With PBE0-D3(BJ)/SMD//B3LYP-D4, we obtain for the aqueous cleavage of the Si-N bond of Si(OH)3-NH2 (a cluster model of silicon nitride) by water (helped by ethylenediamine) (3 further explicit waters, etchant at 1 mol/L, associative path) (remark: this method missed its lab check; in ωB97M-V/SMD it lies below a neighboring minimum, so is no barrier from that side) a Gibbs free energy change from the isolated reactants to the second transition state (hydrogen transfer) at 25 °C of -1.8 kJ mol⁻¹.
With PBE0-D3(BJ)/SMD//B3LYP-D4, we obtain for F⁻ attack on SiH3-Br in water with cleavage of the Si–Br bond (3 further explicit waters, etchant at 1 mol/L, associative path) (remark: this method missed its lab check; no saddle was found, so a constrained structure stands in for it) a relative free energy of TS2 at 25 °C (Si-Br cleavage, separated reactants taken as zero) of -12.5 kJ mol⁻¹.